Ag₂RbCl₃, (010)-oriented film, around 8 Å in thickness, indices relative to the ordered structure's axes, outermost Ag exchanged for Au / PBEsol / electron affinity 4.27 eV
Zn₂ZrSc(110) (Fm-3m), 11.6 Å slab / HSE06 (remark: doubtful: it includes the strain energy of another functional's geometry) / surface energy 1.58 J/m²
ZrHf₂Sc₈ (P-1) / r²SCAN / formation energy 0.06 eV per atom
SnPb₄S₃Se₂(010) (Cm), 8.4 Å slab / BEEF-vdW / electron affinity 3.55 eV
WCdSe₄ (Pnc2) / LDA / density of states within about 0.4 eV of the Fermi level 0.431 states/eV per atom
CdO (I4/m), point defect v_Cd⁰, Cd-rich limit, 24-atom supercell / r²SCAN / formation energy 5.06 eV
Al₂MgGeO₆(110) (C2/c), 12.5 Å slab / PBEsol / surface energy 1.03 J/m²
SrPd4In (F-43m), Cu substituting for Pd, 1 in 16 / r²SCAN+rVV10 / substitution energy 0.29 eV